- tetragonal BaMgBiF [P4/nmm, #129]: PET-MAD-S 1.6 (machine-learned potential) lowest optical phonon at the zone centre (negative if imaginary) 54.21 cm⁻¹
- alpha-NaBH4 [F-43m]: DSH calculated smallest direct gap 10.22 eV